DFT results

## Na3PrNd2Te6 [C2/m]
r2SCAN+rVV10 shifted to the HSE06 gap results
refractive index n for 589 nm light polarised normal to (001): 2.84
b-axis refractive index at 589 nm: 3.16
refractive index na at 589 nm: 3.16

## rhombohedral Ti₃Sb₂(PO₄)₆ [R3]
r2SCAN shifted to the HSE06 gap results
ordinary index no at 589 nm (E ⊥ c): 1.93
real part of the refractive index for E ∥ c at 589 nm: 1.90

## NdAuO3 [Pbcm]
r2SCAN shifted to the HSE06 gap results
refractive index na at 589 nm: 2.16
b-axis refractive index at 589 nm: 2.29
real part of the refractive index for E ∥ c at 589 nm: 2.50

## CsPb2F5 [I4/mmm]
r2SCAN+rVV10 shifted to the HSE06 gap results
ordinary index no at 589 nm (E ⊥ c): 1.86
real part of the refractive index for E ∥ c at 589 nm: 1.80